At the PBE level, the (100) surface of Pb4SnSeTe4 (space group Imm2) (4.6 Å film) shows a theoretical E_gap of 0.9 eV.